r2SCAN gives Mn3Pd12Ga [P4/mmm] a density of electronic states at ε$_{F}$ of 0.88 per eV per atom.
r2SCAN predicts that MoGa2 [Cmcm] has an absorptive part of the interband relative permittivity at 3 eV of 18 and an absorptive part of the interband relative permittivity at 5 eV of 19.
HSE06 gives C4H8Cl2GeO2 [C2/c] a calculated band gap of 5.2 eV.
r2SCAN+rVV10 gives CrV2S6 [P2/c] a ΔE$_{hull}$ of 61 meV/atom, a cohesive energy per atom of 4.51 eV per atom and a crystal density of 3.50 g cm⁻³.